{"formula": "La2Os4Ga3CuC2", "sg": "I4mm", "xc": "r2SCAN+SOC", "remark": "doubtful: it includes the strain energy of another functional's geometry", "enthalpy of mixing ΔH_mix from the P4/mmm end members LaOs2Ga2C and LaOs2Cu2C [meV/atom]": -55.74}